DFT results

We ran DD-PBE0 on HSE06 geometries on Hf on Al's site next to Si on Al's site in wurtzite AlN in P63mc (charge -1, spin 1/2, about Cs symmetry, nucleus: Al with 4 N at 1.88 to 1.90 Å, 5.29 Å from the atom with the most spin, mean of 2 alike) and found that its aluminum-27 nuclear quadrupole coupling eQV_zz/h is 1.72 MHz and its Voronoi spin population of the atom is 0.004 electrons.
When subsurface interstitial O under the Cu(100) surface (the most weakly bound atom of an adsorbed layer of 5.1 O atoms/nm² (3 per cell), with the others left on the surface, most stable site up to 2.15 Å deep) is calculated with rev-vdW-DF2, the maximum displacement of a substrate atom due to all O atoms in the supercell is 1.08 Å and the substrate deformation energy per supercell caused by all its O atoms is 1.44 eV.
When an aluminum atom occupying a silicon lattice site paired with an oxygen vacancy in zirconium(IV) silicate in I4₁/amd (charge +2, spin 1/2, about C1 symmetry, nucleus: Zr with 8 O at 2.11 to 2.31 Å, 2.18 Å from the atom with the most spin) is calculated with HSE06 (remark: the isotropic part is numerically unsure by about 3 MHz; the isotropic part lacks core polarization), the A(⁹¹Zr) principal value (smallest in magnitude) is 9.70 MHz, the ⁹¹Zr principal hyperfine coupling constant of intermediate magnitude is 11.5 MHz and the largest-magnitude principal value of the ⁹¹Zr hyperfine tensor is 12.9 MHz.
We ran HISS + transition-state theory with a kT/h prefactor on an O dangling bond (backed by three Hf) near the interface of amorphous HfO2 on monolayer WS2 (1.8 Å into the amorphous HfO2 from interface 1, total charge 0, reaction: O-H → bare O + H on a nearby anion) (remark: one path at one site in one model; not checked against measurements) and found that its lg(kf/s⁻¹), ZPE-corrected, at 125 °C is 5.6, its lg(kf/s⁻¹), ZPE-corrected, at 400 °C is 8.8, its log10 of the ZPE-corrected reverse rate constant in s⁻¹ at 125 °C is -0.8 and its log10 of the ZPE-corrected reverse rate constant in s⁻¹ at 400 °C is 5.1.
We ran r2SCAN+rVV10//rev-vdW-DF2 on SiCl₄* → SiCl₃* + Cl* on Ru/Si-terminated CsCl-type RuSi(110) with 6.2 Cl/nm² preadsorbed (slab cell with a surface area of 0.97 nm²) (remark: the same calculation in rev-vdW-DF2 missed its lab check on clean surfaces' barriers; the search may have missed a lower arrangement of the layer; DFT didn't follow the whole path) and found that its barrier height from the adsorbed reactant to the transition state is 1.88 eV and its transition-state energy relative to the gas-phase reactant is 1.50 eV.
When an O atom (in HO4Ru; bonded to Ru, and to 2 Ge of the surface) of reacted RuO4 (turned into HO4Ru (with H from the slab, on Ge)) on Ge(100)-(2×1) with every dimer capped by one OH and one H, the OH groups aligned on one side of the row (surface concentration Γ = 0.78 nm⁻²) is calculated with r2SCAN ΔSCF on r2SCAN+rVV10 geometries (remark: not checked against measurements; other products may be lower), the ΔBE(O 1s) vs. O bonded to Ru in RuO₄(g) is -3.82 eV, the initial-state term of ΔEB(O 1s) relative to O attached to Ru in RuO₄ gas is -1.88 eV and the final-state relaxation contribution to the O 1s chemical shift from oxygen bonded to ruthenium in the free RuO₄ molecule is -1.94 eV.
When a Ga atom (bonded to 4 O at 1.84 to 1.88 Å) (the higher in coupling of 2 such) in amorphous In-Ga-O with In:Ga = 1:5 (melt-quench model no. 6, without defects) is calculated with HSE06 on r2SCAN geometries (remark: such values missed their lab check; a learned potential made the glass), the quadrupole interaction constant C_Q of the ⁷¹Ga nucleus is 19.9 MHz.
We ran HSE06 on r2SCAN+rVV10 geometries on wurtzite GaN with 16.7% In on the cation sublattice ((0001) film, in-plane biaxial strain 0%, a single quasi-random Ga₄₀In₈N₄₈ configuration, best (lowest) unconstrained path found for reversing P in 48 f.u.) (remark: not checked against measurements) and found that its polarization switching barrier is 111.5 meV per formula unit.